Calculated properties

Within HSE06, a freestanding sheet of BiSbTe$_{3}$ (P2/m) (1 layer thick) is found to have a CBM depth below vacuum of 4.17 eV.
In$_{2}$AlNAs$_{2}$ (100) (Imm2) (7.7 Å thick layer) was studied in r²SCAN, where its CBM depth below vacuum equals 4.64 eV.
Within LDA, HfSiC$_{2}$ (11-20) (R3m) (5.0 Å thick layer) is found to have a CBM depth below vacuum of 3.96 eV.
Within PBEsol, a thin (110)-oriented layer of AlP (around 10 angstroms thick, outermost phosphorus swapped out for nitrogen) is found to have a CBM depth below vacuum of 4.55 eV.